Calculated properties

DD-PBE0 run on interstitial H in amorphous In-W oxide (In:W = 5:1), Fermi level at the conduction band minimum, against ½H2 (remark: a learned potential made the glass; not checked against measurements; single trapped electrons weren't searched, and may be lower in hybrids) finished: standard deviation over samples of the formation energy at the most stable site (charge +1) = 0.15 eV, standard deviation over samples of the formation energy at the most stable site (charge -1, counting only the hydride at -1) = 0.05 eV